Computed values

crystal	case	functional	remark	density of states at the Fermi level in cation plane 1 [per eV per cation]	density of states at the Fermi level in cation plane 2 [per eV per cation]	density of states at the Fermi level in cation plane 3 [per eV per cation]	density of states at the Fermi level in cation plane 4 [per eV per cation]	density of states at the Fermi level in cation plane 5 [per eV per cation]	density of states at the Fermi level in cation plane 6 [per eV per cation]
Ru/o-HfO2/Ru stack in short circuit ((111)-oriented Pca2_1 film, (0001)-oriented metal)	6 cation planes thick, hcp Ru strained to fit the film, abrupt single-domain model, polarization counted from cubic fluorite, polarized from bottom to top, with one O vacancy in the outermost layer at the bottom interface, one per 45 Å², neutral cell, planes counted from the interface that the polarization points away from	r2SCAN+rVV10	not checked against measurements	0.13	0.0070	0.00032	0.00035	0.0065	0.14
tetragonal (P4mm) PbTiO3(001) sandwiched between short-circuited Pt(001) electrodes	21 cation planes thick, ending in TiO2, fcc Pt strained to fit the film, abrupt single-domain model, planes counted from the interface that the polarization points away from	r2SCAN+rVV10	not checked against measurements	0.052	0.0041	0.0016	7.5e-05	3.4e-05	3e-06
short-circuited thin-film capacitor of (001)-oriented P4mm PbTiO3 contacted by the RuO2 planes of two SrRuO3(001) electrodes	9 cation planes thick, ending in PbO, cubic perovskite SrRuO3 strained to fit the film, abrupt single-domain model, planes counted from the interface that the polarization points away from	r2SCAN+rVV10	not checked against measurements	0.033	0.0098	0.0016	0.00045	0.00012	0.00089
tetragonal (P4mm) BaTiO3(001) sandwiched between short-circuited Pd(001) electrodes	17 cation planes thick, ending in TiO2, fcc Pd strained to fit the film, abrupt single-domain model, planes counted from the interface that the polarization points away from	r2SCAN+rVV10	not checked against measurements	0.13	0.012	0.013	0.00030	0.0011	1.6e-05